Calculated properties

Compound & Space group & Functional & Remark & Lowest zone-centre optic mode frequency (negative when imaginary) [1/cm] \\
\hline
BaFeCoP2 & I-4m2, #119 & r2SCAN meta-GGA & - & 99.08 \\
BaAl2Sn2 & P4/nmm, #129 & PET-OMAD-S (machine-learned potential) & - & 51.15 \\
AgIn8 & I4/mmm & PET-MAD-S 1.6 (machine-learned potential) & - & 11.69 \\
Hf2SnS4Se2 & Cm, #8 & PET-MAD-S 1.6+D3(BJ) (machine-learned potential) & - & 45.85 \\
ScNbO4 & C2/m & MACE-MPA-0 (machine-learned potential) & - & 82.36 \\
CaSc2Pd2 & P4/mbm, #127 & PET-MAD-S 1.6 (machine-learned potential) & - & 65.90 \\
Ni4Zn3Ge & I4/mmm, #139 & GGA-PBEsol & - & 146.3 \\
FeCo5Pd & R3m, #160 & MACE-MPA-0 (machine-learned potential) & - & 53.09 \\
ordered Hg0.25Zn0.75S0.25Te0.75 & Amm2, #38 & SevenNet-0 (machine-learned potential) & - & 23.98 \\
V2CoNi2Si4 & P3m1, #156 & GGA-PBEsol & - & 119.8 \\
Pt3Ni7 & C2/m, #12 & PET-OMat-S (machine-learned potential) & - & 82.54 \\
CuAl8 & I4/mmm, #139 & EAM (force field) & - & 150.4 \\
Au7CuAl2 & I4/mmm & PET-OMAD-S (machine-learned potential) & doubtful: it relaxed to a cell whose proportions differ from the given one's by over 8% & 43.95 \\
Sc4Pt2AgZn & R-3m, #166 & SevenNet-0 (machine-learned potential) & - & 42.87 \\
Cd2HgSeTe2 & Cm, #8 & PET-OMAD-S (machine-learned potential) & - & 23.58 \\
Sc4SiPS2 & I-4m2 & GGA-PBEsol & - & 138.5 \\
ordered ReS0.5SeTe0.5 & P-1, #2 & rVV10 & - & 101.9 \\
In2Ga4Te3S3 & Cm & rVV10 & - & 39.82 \\
NbW2Mo & Immm, #71 & MACE-MPA-0 (machine-learned potential) & - & 154.9 \\
ScPd2Sn & P63/mmc & PET-MAD-S 1.6 (machine-learned potential) & - & 47.61 \\
Cu2SiO3 & Cmc21, #36 & GGA-PBEsol & doubtful: it relaxed to a cell whose proportions differ from the given one's by over 8% & 63.09 \\
Y4RuCu3 & P4/mmm & GGA-PBEsol & - & 55.13 \\
CaIr4Si2 & P42/mnm, #136 & GGA-PBEsol & - & 71.18 \\
IrNiSi & P4/nmm & GGA-PBEsol & - & 83.16 \\